Relaxed structures from a DFT study of gaseous CoF(iPr-amd); name: (N,N'-diisopropylacetamidinato)fluorocobalt

They can include metastable forms and fragments. An ion may have rearranged or come apart. Learned potentials proposed many of the starting structures.

The neutral form of CoF(iPr-amd) (8 C, 1 Co, 1 F, 17 H and 2 N atoms, quartet), relaxed in ωB97X-D3(BJ):
29
pbc="F F F"
Co 1.642 0.128 1.177
F 3.266 0.202 1.938
C 0.362 2.703 -1.778
C -0.102 2.449 -0.341
C 0.492 3.473 0.624
N 0.285 1.122 0.106
C -0.337 -0.012 -0.202
C -1.598 -0.119 -1.018
N 0.301 -1.06 0.311
C -0.171 -2.433 0.248
C 1.038 -3.364 0.179
C -1.059 -2.759 1.453
H 0.076 3.712 -2.117
H 1.458 2.613 -1.841
H -0.077 1.971 -2.475
H -1.204 2.549 -0.303
H 0.134 3.295 1.65
H 1.592 3.398 0.628
H 0.217 4.498 0.332
H -1.376 -0.613 -1.976
H -2.345 -0.732 -0.493
H -2.033 0.865 -1.228
H -0.765 -2.576 -0.674
H 0.725 -4.419 0.131
H 1.669 -3.232 1.074
H 1.653 -3.139 -0.705
H -0.486 -2.629 2.386
H -1.933 -2.09 1.499
H -1.422 -3.799 1.412

The cation of CoF(iPr-amd) (8 C, 1 Co, 1 F, 17 H and 2 N atoms, charge +1, quintet), relaxed in ωB97X-D3(BJ):
29
pbc="F F F"
Co 1.672 0.13 1.155
F 3.366 0.167 1.556
C 0.472 2.674 -1.746
C -0.115 2.451 -0.342
C 0.43 3.439 0.683
N 0.239 1.103 0.081
C -0.424 -0.015 -0.236
C -1.662 -0.128 -1.066
N 0.228 -1.044 0.326
C -0.197 -2.434 0.265
C 1.046 -3.315 0.168
C -1.024 -2.725 1.528
H 0.227 3.693 -2.079
H 1.567 2.57 -1.727
H 0.061 1.963 -2.479
H -1.214 2.529 -0.393
H 0.007 3.254 1.682
H 1.529 3.372 0.742
H 0.169 4.466 0.391
H -1.425 -0.642 -2.011
H -2.423 -0.723 -0.541
H -2.083 0.856 -1.304
H -0.832 -2.577 -0.624
H 0.75 -4.373 0.122
H 1.69 -3.179 1.052
H 1.632 -3.083 -0.734
H -0.415 -2.576 2.433
H -1.916 -2.083 1.592
H -1.354 -3.773 1.506

The anion of CoF(iPr-amd) (8 C, 1 Co, 1 F, 17 H and 2 N atoms, charge -1, triplet), relaxed in ωB97X-D3(BJ):
29
pbc="F F F"
Co 1.953 1.179 0.873
F 3.603 1.392 1.663
C 0.334 -2.592 2.578
C -0.206 -2.182 1.205
C 0.235 -3.19 0.132
N 0.283 -0.857 0.903
C -0.341 -0.025 0.117
C -1.668 -0.338 -0.57
N 0.237 1.177 -0.064
C -0.281 2.148 -1.008
C -0.035 3.561 -0.474
C 0.37 1.978 -2.39
H 0 -3.606 2.863
H 1.436 -2.568 2.565
H 0 -1.877 3.346
H -1.315 -2.223 1.272
H -0.188 -2.929 -0.851
H 1.333 -3.164 0.039
H -0.076 -4.221 0.382
H -2.446 0.373 -0.248
H -1.571 -0.245 -1.663
H -2.02 -1.352 -0.346
H -1.375 2.038 -1.134
H -0.409 4.328 -1.176
H 1.045 3.715 -0.316
H -0.532 3.693 0.5
H 1.462 2.092 -2.29
H 0.178 0.97 -2.793
H -0.004 2.722 -3.117
